With ωB97M-V//r2SCAN+rVV10, we obtain for the reaction Ru(tmm)(CO)3 → Ru(tmm)(CO)2* + CO (Ru(tmm)(CO)3 = tricarbonyl(trimethylenemethane)ruthenium) at a full inhibitor layer of butanoic acid (bound by nPrCOOH + OH* → C4H7O2* + H2O; 0.7 per nm²) on methylated amorphous SiO2 (a model of SiOCH), with 2.8 Si-CH3 and 1.4 OH per nm² (1.45 nm² cell) (remark: not checked against measurements; an unconfirmed saddle; one patch of a glass that a learned potential made; the slab may have a lower form) an E_TS − E(separated reactants) of 0.98 eV, an energy barrier with respect to the adsorbed state of 1.58 eV and an inhibitor-induced shift in transition-state energy (inhibited minus uninhibited surface, each at its best site) of -0.13 eV.

Calculations on a freestanding 6-cation-layer (100) slab cleaved from bulk C2/m β-Ga2O3 (2×1 slab with H2O adsorbed on both sides, 1 per 35 Å² on each, indexed to a 12.2 × 3.0 × 5.8 Å cell) with LDA on r2SCAN+rVV10 geometries (remark: the same calculation in r2SCAN+rVV10 missed its lab check) yield a surface energy per unit area (mean of both faces, relative to the crystal and free H2O at 0 K) of 0.35 J/m2 and a binding energy per adsorbed H2O relative to the pristine film (negative for favorable binding) of -0.940 eV.

Calculations on a F_P center in zinc blende indium(III) phosphide (uncharged defect, fluorine relaxed away from the ideal site, effectively an interstitial with an adjacent vacancy) with r2SCAN + T-matrix and Boltzmann transport (remark: this method missed its lab check; rough, as an atom is too loosely held to be harmonic) yield a threshold defect concentration (10% decrease in lattice thermal conductivity κ_lat, 300 K) of 6.4e+17 cm^-3 and a threshold defect concentration (50% decrease in lattice thermal conductivity κ_lat, 300 K) of 1.2e+19 cm^-3.

Calculations on the reaction Al(CH3)* + F* + CH4(g) → Al(CH3)2* + HF(g) at a top Al atom (originally bonded to 5 F) on 5-coordinate surface site on α-AlF3(01-12) (surface unit cell of 1.92 nm²) with rev-vdW-DF2//r2SCAN+rVV10 (remark: not checked against measurements; a state may be metastable) yield a ΔE_rxn for the ligand-uptake step of 3.02 eV.